PBE predicts that Bi1 Mn5 Pr12 (Immm) has a lattice parameter a of 10.00 Å, a unit-cell edge length b of 10.09 Å and a lattice parameter c of 10.42 Å. LDA predicts that Al5 N6 Sc1 (R3) (under biaxial strain of +2% in the (11-20) plane) has a hole effective mass mh* harmonically averaged over directions of 2.056 mₑ, an E_strained − E_unstrained of 8.132 meV/atom and an average in-plane stress (σxx + σyy)/2 (tensile > 0) of 6.122 GPa.